ZnGeN2 [P21/c], -0.75% biaxial strain in the (001) plane; PBEsol; strain energy: 1.396 meV atom⁻¹; mean in-plane stress (negative in compression): -2.130 GPa
LiLaTiO4 [P4/nmm], -2.25% biaxial strain in the (001) plane; PBE; strain energy: 5.982 meV atom⁻¹; mean in-plane stress (negative in compression): -3.454 GPa